tetragonal Ca2MgGa4Al3 in P-4m2 / r2SCAN / mean atoms-in-molecules (AIM) basin volume for Ca: 15.1 Å3 / mean atoms-in-molecules (AIM) basin volume for Mg: 6.9 Å3 / mean atoms-in-molecules (AIM) basin volume for Ga: 31.3 Å3 / mean atoms-in-molecules (AIM) basin volume for Al: 14.6 Å3